Calculated properties

Q: What does DFT (PBEsol) give for neutral Te on the Sb site in a sheet of BiSnSbTe₄ (28-atom cell, from the pure elements)?
A: The E_f is 1.00 eV.